1. aluminum nitride (AlN), complex of a beryllium dopant on an aluminum site and an interstitial hydrogen atom, charge -1, spin 1/2, about Cs symmetry, nucleus: Al with 4 N at 1.90 to 1.92 Å and 1 H at 1.94 Å, 1.94 Å from the atom with the most spin, mean of 2 alike: PBEsol on HSE06 geometries (remark: this charge is never the stable one; the isotropic part lacks core polarization) ²⁷Al Fermi contact coupling A_iso -3.50 MHz, ²⁷Al anisotropic hyperfine constant b (A∥ = a + 2b) 2.02 MHz
2. alpha-Al2O3 (R-3c), Ca on Al's site next to F on O's site, charge +2, spin 1, about C1 symmetry, nucleus: Al with 6 O at 1.80 to 2.15 Å, 2.15 Å from the atom with the most spin: DFT-HSE06 (remark: the isotropic part lacks core polarization) ²⁷Al Fermi contact coupling A_iso -12.3 MHz, ²⁷Al anisotropic hyperfine constant b (A∥ = a + 2b) 0.28 MHz